Simulation summary

formula & space group & system & method & result \\
\hline
TaSnPtS6 & Cm & - & r²SCAN+rVV10 & lattice constant a 18.79 Å; lattice constant b 3.536 Å; lattice constant c 5.698 Å; density 6.030 g/cm³; mean distance to the nearest neighbour 2.433 Å; β of the conventional cell 90.96 ° \\
TiSnS2Se2 & P-3m1 & at 6 GPa & r²SCAN+D3(BJ) & density of states within about 0.2 eV of the Fermi level 0.124 states/eV per atom \\
InGaAlN$_{3}$ & Cm, monoclinic & biaxially strained by +0.8% in the (010) plane & r2SCAN & lattice constant a 10.94 Å; lattice constant b 3.234 Å; lattice constant c 4.666 Å; density 5.642 g/cm³; mean distance to the nearest neighbour 1.950 Å; shortest distance from Al to its first shell of neighbours 1.889 Å \\
LuScO$_{4}$ & Cm, monoclinic & - & r2SCAN & volume 11 Å³ per atom \\